First-principles data

Within transition-state theory on r2SCAN+rVV10, the reaction Ru(EtCp)2 → C14H17Ru* + H* (by C-H scission, on the surface's metal atoms; Ru(EtCp)2 = bis(ethylcyclopentadienyl)ruthenium) at a full inhibitor layer of (dimethylamino)trimethylsilane (bound by SiMe3(NMe2) → SiC3H9* + C2H6N*; 1.1 per nm²) on Ru(0001) + (2×2)-O_hcp at θ = 1/4 (cell footprint 1.76 nm², gas pressure set to 10 Pa) (remark: not checked against measurements; the inhibitors move aside, over an unknown barrier; with estimated vibrations) is found to have an Arrhenius activation energy for reaction from the adsorbed state (250 °C) of 0.88 eV, a log10 of the frequency factor for reaction of the adsorbed molecule in s⁻¹ at 250 °C of 14.1, a common logarithm of the forward reaction rate coefficient (per second, from the adsorbed state) at 250 °C of 5.6, a decadic logarithm of the reverse reaction rate constant, k in s⁻¹, at 250 °C of 5.0 and a decadic logarithm of the reaction probability per incident molecule at 250 °C of -4.1.
MoO2Cl2 adsorbed on a full inhibitor layer of (dimethylamino)dimethyl(3,3,3-trifluoropropyl)silane (bound by SiMe2(C2H4CF3)(NMe2) + H* → SiC5H10F3* + C2H7N; 2.1 per nm²), less one molecule per cell, on a-SiO2 (4.1 OH/nm²) (cell footprint 1.45 nm², gas pressure set to 10 Pa) was studied in transition-state theory on r2SCAN+rVV10 (remark: not checked against measurements; one patch of a glass that a learned potential made; the slab has a lower form; with estimated vibrations), where its log10 θeq of the intact molecule at 400 °C, neglecting reactions equals -8.9.